[SevenNet-l3i5 (machine-learned potential)] TiCoNiSi6 in #156, neutral Co_Ni defect, relative to the pure elements, supercell of 36 atoms: formation energy E_f = -0.15 eV
[r2SCAN] GeSi11 in #115, neutral Va_Ge defect, 48-atom supercell, Si-rich conditions (remark: doubtful: it includes the strain energy of another functional's geometry): formation energy E_f = 4.17 eV
[PBE] stannite Cu2CdGeSe4 in I-42m, neutral Ge-on-Cu antisite, 32-atom cell, from the pure elements: formation energy E_f = 1.54 eV
[PET-OMAD-S (machine-learned potential)] ordered IrIn1.25Ga0.75 in #215, neutral H_i defect, relative to the pure elements, supercell of 48 atoms: formation energy E_f = 0.15 eV